{"compound": "Ga impurity at the Sigma 3 (111) symmetric tilt boundary about [11̄0] in bcc Mo", "system": "area per solute atom of 0.69 nm²", "method": "PBEsol", "remark": "the same calculation in r2SCAN missed its lab check", "minimum segregation energy over all sites, relative to a substitutional site in bulk Mo (negative if bound) [eV]": -0.48}